First-principles data

1. atomic N adlayer on Rh(100), 1.16 nm² cell: r2SCAN+rVV10//rev-vdW-DF2 mean formation energy per adsorbate at 0.9 per nm², against N2(g) -0.71 eV, mean formation energy per adsorbate at 3.4 per nm², against N2(g) -0.71 eV, mean formation energy per adsorbate at 5.2 per nm², against N2(g) -0.67 eV, mean formation energy per adsorbate at 6.9 per nm², against N2(g) -0.66 eV, mean formation energy per adsorbate at 7.7 per nm², against N2(g) -0.50 eV